When the reaction of [Cd(H$_{2}$O)$_{7}$]²⁺ with C$_{6}$H$_{4}$O$_{2}$²⁻ in water to give [Cd(C$_{6}$H$_{4}$O$_{2}$)(H$_{2}$O)$_{3}$] and 4 H$_{2}$O (ligand, in any protonation state: catecholate) is calculated with PBE0-D3(BJ)/SMD//B3LYP-D4 with 12 explicit outer waters (remark: the same calculation in ωB97M-V/SMD missed its lab check; the method's mean absolute error on like measurements is 2.2 log units), the log K for binding at 25 °C is 14.5.

When the reaction Zr(NMe2)4 → C8H23N4Zr* + H* (by C-H scission; Zr(NMe2)4 = tetrakis(dimethylamido)zirconium) on bare Mo(110) (1.12 nm² cell, gas at 10 Pa) is calculated with transition-state theory on r2SCAN+rVV10 (remark: this method missed its lab check on sticking probabilities; crowded by its periodic images; with estimated vibrations), the activation energy of the reaction from the adsorbed state, from the local Arrhenius slope at 250 °C is 0.34 eV, the log10(A / s⁻¹) for the reaction from the adsorbed state at 250 °C is 13.2, the lg(k/s⁻¹) for the reaction starting from the adsorbed state, 250 °C is 9.9, the log10 k$_{r}$ (reverse reaction, k$_{r}$ in s⁻¹) at 250 °C is -0.2 and the log10 of the reaction probability at 250 °C is 0.0.

We ran transition-state theory with Eckart tunneling on ωB97M-V//ωB97X-D3(BJ) on the homogeneous gas reaction in which RhCl(CO)$_{2}$ oxidatively adds CH$_{4}$ to afford RhH(CH$_{3}$)Cl(CO)$_{2}$ (remark: this method missed its lab check on rates; may be far slower at low pressure) and found that its base-10 logarithm of the limiting high-pressure rate constant k$_{∞}$ in cm³ molecule⁻¹ s⁻¹ at 100 °C is -22.0, its base-10 logarithm of the limiting high-pressure rate constant k$_{∞}$ in cm³ molecule⁻¹ s⁻¹ at 200 °C is -20.0, its base-10 logarithm of the limiting high-pressure rate constant k$_{∞}$ in cm³ molecule⁻¹ s⁻¹ at 300 °C is -18.7 and its base-10 logarithm of the limiting high-pressure rate constant k$_{∞}$ in cm³ molecule⁻¹ s⁻¹ at 400 °C is -17.8.

When AlHCl on Al-terminated RuAl(100) is calculated with RPBE//rev-vdW-DF2 (remark: the same calculation in rev-vdW-DF2 missed its lab check), the formation energy with respect to solid Al and gas-phase HCl is -1.45 eV.

We ran CCSD(T)-corrected RPA+rSE//r2SCAN+rVV10 on HF adsorbed on α-cristobalite SiO$_{2}$(101) with 2.4 × 10¹⁴ OSiMe3 and 2.4 × 10¹⁴ OH per cm² (non-dissociative adsorption, θ = 0.61 nm⁻²) (remark: not checked against measurements; one of several forms of this termination) and found that its adsorption energy (negative if bound) is -0.56 eV.

When Ni$_{Zr}$ in baddeleyite (ZrO$_{2}$) (most stable geometry for each charge state) is calculated with r2SCAN meta-GGA (remark: the supercell may bias an open shell's anisotropy; not checked against measurements), the linear strain dependence of the formation energy under in-plane biaxial tension on (001), defect charge -2, Fermi level pinned at the valence band edge is -21 meV/% and the strain derivative of the defect formation energy under uniaxial tension along [100], charge state -2, Fermi level at the VBM is -82 meV/%.

When AlN constrained to the flat-layered hexagonal structure and containing 6.25% Zn on a cation basis plus compensating V_N on 2.08% of the N sublattice (zero stress, one Al$_{45}$Zn$_{3}$N$_{47}$ special quasirandom structure (SQS)) is calculated with DFT-LDA (remark: not checked against measurements), the lattice parameter a is 3.290 Å and the cell length c is 4.124 Å.

We ran B2GP-PLYP-D3(BJ)//ωB97X-D3(BJ) on the gas-phase ion-pair formation e⁻ + SnMe(vinyl) → SnMe⁺ + C2H3⁻ + e⁻ (remark: not checked against measurements) and found that its minimum energy thermochemically required for the reaction at 0 K is 8.94 eV.

When w-ZnO with 4.17% In and 2.08% compensating vacancies on the cation sublattice (zero stress, one Zn$_{45}$In$_{2}$O$_{48}$ special quasirandom structure (SQS)) is calculated with GGA-PBEsol (remark: not checked against measurements; the gap is narrow, which makes responses unsure), the ε$_{11}$^S (static, ⊥ c) is 10.40 and the c-axis static dielectric constant, strain-clamped is 12.07.

When a Ga atom (in C2H6Ga; bonded to 2 C, and to 2 O of the surface) of the adsorbed product of the step O-H* + GaMe3 → O-GaMe2* + CH4 on hydroxylated wurtzite ZnO(0001), with 5.6 bridging OH per nm² (coverage 0.92 per nm²) is calculated with PBEsol ΔSCF on r2SCAN+rVV10 geometries (remark: its lab check passed, but had no case like this; the slab has an unscreened polarization field; the slab's own field lowers the top's lines by roughly 0.2 eV against the substrate's; its calibration, in a metal, may not carry over; the product may have lower forms), the Ga 2p3/2 binding energy (referenced to the vacuum level of the adsorbate-free surface, calibrated to one measured line) is 1119.61 eV.

When an O atom (bonded to 1 Ga at 1.88 Å, 1 Zn at 1.91 Å, 1 Cu at 2.09 Å and 1 In at 2.27 Å; bonded to the added Cu; 3.4 Å into the amorphous InGaZnO4 from the interface) at Cu on Ga's site with added H (charge 0; spin moment 1 μB; 1.6 Å into the amorphous InGaZnO4 from the interface) in a stack of amorphous InGaZnO$_{4}$ with an amorphous Al$_{2}$O$_{3}$ overlayer is calculated with PBEsol ΔSCF on HSE06 geometries (remark: atoms' shifts narrowly missed their lab check; one small model of the interface; the mean of any spin-split line), the ΔE$_{B}$(O 1s) referenced to the average line position inside the a-InGaZnO$_{4}$ layer without the defect is -0.27 eV.

We ran r2SCAN+rVV10 on the reaction Si-O + HBr → Si-Br + H-O of one molecule with one Si-O bond in OSG (SiCOH) with a Si-CH$_{2}$-Si to Si-O-Si ratio of 1:3 (Si$_{32}$C$_{16}$O$_{48}$H$_{32}$ cell) (at a single typical bond 1.62 Å long, where the attacked silicon has 4 Si–O bonds and the leaving oxygen has 2 O–Si bonds 144° apart, ahead of the molecule's arrival) (remark: the glass is a bond-switching model) and found that its partial charge of the attacked silicon from Bader analysis is 3.27 e and its net Bader charge on the departing O is -1.64 e.

We ran CCSD(T)//PBE0-D3(BJ) on the gas-phase reaction ScCl3 → ScCl2 + Cl (remark: not checked against measurements) and found that its bond dissociation enthalpy (BDE) at 298 K is 499.2 kJ/mol.

We ran ωB97X-D3(BJ) on gaseous Ru(CO)(N2) (name: carbonyl(dinitrogen)ruthenium) and found that its zero-point vibrational energy is 0.432 eV, its lowest normal-mode frequency (harmonic) is 62 1/cm and its maximum harmonic wavenumber ν̃_max is 2407 1/cm.

We ran HSE06 hybrid DFT on Zn$_{Si}$ in diamond cubic Si [Fd$\bar{3}$m] (charge -1, spin 1/2, about Cs symmetry, nucleus: Si with 4 Si at 2.36 Å, 7.73 Å from the atom with the most spin, mean of 2 alike) (remark: the isotropic part lacks core polarization) and found that its A$_{iso}$(²⁹Si) is -5.43 MHz and its anisotropic ²⁹Si hyperfine constant b (A∥ = a + 2b) is -1.72 MHz.

We ran r2SCAN ΔSCF on r2SCAN+rVV10 geometries on a surface Rh atom (bonded to 9 Rh, and to Cl and Zr of the adsorbate; 0.1 Å above the adsorbate-free surface's top heavy atom; one of 3 alike) beside intact adsorbed ZrCl4 on pristine Rh(111) (θ = 1.01 nm⁻²) (remark: its lab check passed, but had no case like this) and found that its Rh 3d5/2 BE (vs. E$_{F}$, one-point calibration to experiment) is 306.92 eV, its XPS chemical shift of Rh 3d5/2 from the substrate component is -0.30 eV, its initial-state component of the Rh 3d5/2 binding energy shift with respect to the substrate line is -0.38 eV and its ΔBE_final(Rh 3d5/2) vs. substrate peak is 0.08 eV.